optB88-vdW//r2SCAN+rVV10 run on a-Ta2O5 with a surface OH coverage of 4.7 per nm², reaction O-H* + MoOF4 → O-MoOF3* + HF, 1.27 nm² surface unit cell (remark: r2SCAN+rVV10 missed its lab check on barriers; a lower path may exist; a proton moves first, over the path's highest saddle; includes a surface proton's move; one patch of a glass that a learned potential made; the slab has a lower form) finished: barrier height measured from the adsorbed state = 0.51 eV
RPBE//r2SCAN+rVV10 run on (001)-(2×1) surface of Si, clean away from the reaction site, reaction F* + H* → HF(g) (recombinative desorption) at neighbouring atoms of two dimers in one row (Si-F and Si-H), surface cell area 2.36 nm² (remark: r2SCAN+rVV10 missed its lab check on barriers) finished: activation energy = 2.52 eV, reverse barrier from the adsorbed products = 0.17 eV, overall activation energy, largest rise from any state to a later one, with desorption included = 2.52 eV
rev-vdW-DF2//r2SCAN+rVV10 run on NH2-terminated α-cristobalite SiO2(101) (4.9 groups per nm²), reaction N-H* + ZrCl4 → N-ZrCl3* + HCl (first ligand exchange), 1.63 nm² surface cell (remark: r2SCAN+rVV10 missed its lab check on barriers; the surface is metastable, as it has a lower form) finished: intrinsic activation energy (adsorbed state to transition state) = 1.09 eV, saddle-point energy relative to the reactant asymptote = -0.40 eV, reverse barrier from the adsorbed products = 0.05 eV, overall activation energy (maximum energy increase from any state to any later state, including desorption) = 1.34 eV
rev-vdW-DF2//r2SCAN+rVV10 run on hydroxylated α-Al2O3(0001), with 5.1 terminal OH and 5.1 bridging OH per nm², etch step *Al + *OH + HF(g) → *Al-F + H2O(g) (HF turning OH into H2O), surface unit cell of 1.37 nm² (remark: not checked against measurements) finished: barrier height measured from the adsorbed state = 0.20 eV, saddle-point energy relative to the separated reactants = -0.65 eV, reverse barrier from the adsorbed products = 0.69 eV, overall energy barrier, desorption included (largest energy rise from any state to any later state) = 0.84 eV